Calculated properties

tetragonal SrMgAu5(100) [I-4m2] (10.7 Å film) was studied in r²SCAN, where its calculated band-gap energy equals 0.00 eV.